Computed values

| Crystal | Space group | Functional | Result |
|---|---|---|---|
| Sc2CuGa8 | P4/mmm | r²SCAN | transport spin polarization (negative if minority spins dominate) 0.00 %; lowest intraband plasma frequency over all polarization directions 4.21 eV; maximum plasma frequency over all directions 5.84 eV; ρλ 13.7 10⁻¹⁶ Ω m²; best-axis resistivity scaling figure of merit ρ0 × λ 12.0 10⁻¹⁶ Ω m²; resistivity times electron mean free path along the axis where the product is largest 19.1 10⁻¹⁶ Ω m² |
| Ti2V2O9 | C2/c | r²SCAN | heat of formation -2.84 eV atom⁻¹ |